DFT results

- Si3N4 in P63/m, β-Si3N4-type structure, in compression along [2-1-10], other stresses relaxed: r²SCAN (remark: the structure may change to another form before the highest stress) interatomic distance of the most elongated Si-N neighbor pair at 16% strain in compression 1.764 Å, interatomic distance of the most elongated Si-N neighbor pair at 16.2% strain in compression 1.765 Å, interatomic distance of the most elongated Si-N neighbor pair at 16.5% strain in compression 1.766 Å, interatomic distance of the most elongated Si-N neighbor pair at 17% strain in compression 1.768 Å, interatomic distance of the most elongated Si-N neighbor pair at 17.5% strain in compression 1.770 Å, interatomic distance of the most elongated Si-N neighbor pair at 18% strain in compression 1.770 Å